First-principles data

## silver zirconium fluoride Ag₂ZrF₇ (#15)
r2SCAN+rVV10 results
ΔHf: -2.70 eV atom⁻¹

## C-type Lu₂O₃
hybrid DFT (HSE06) results
calculated band gap Eg: 5.32 eV
observed: band gap = 5.5 eV

## barium lead hafnium oxide BaPbHf₂O₆ (#146)
hybrid DFT (HSE06) results
ΔHf: -3.01 eV atom⁻¹

## rubidium potassium molybdenum chloride Rb₂KMoCl₆ (#225)
hybrid DFT (HSE06) results
calculated minimum direct band gap: 3.74 eV
D_calc: 2.73 g/cm3
decomposition energy ΔEd (compound minus competing phases): 17 meV per atom